{"formula": "Ti2VMo5N4", "sg": "Pmm2", "xc": "HSEsol", "N(E) within ~0.4 eV of E_F [states/eV per atom]": 0.395}
{"formula": "La3BiO3", "sg": "No. 12", "case": "S_O (site 3 of 3), dopant: S, 8.33%", "xc": "hybrid DFT (HSE06)", "computed widest DOS gap near the Fermi level E_F [eV]": 0.994, "computed E_LUMO − E_HOMO [eV]": 0.994}